First-principles data

We ran PBE0-D3(BJ)//ωB97X-D3(BJ) on the gas-phase dissociation Si(OH)3(OMe) → Si(OH)3 + OCH3 (remark: not checked against measurements) and found that its bond dissociation energy at 0 K is 5.00 eV.